Computed values

beta-Ga2O3 (C2/m, #12), Zr_Ga-Ca_Ga pair, charge +1, spin 1/2, on the Ga site with 6 O at a mean 2.00 Å and the Ga site with 6 O at a mean 2.00 Å, about C1 symmetry, nucleus: Ca with 6 O at 2.15 to 2.31 Å, part of the defect, 2.29 Å from the atom with the most spin by PBEsol on HSE06 geometries -> eQV_zz/h for ⁴³Ca -2.81 MHz, Voronoi spin population of the atom -0.002 electrons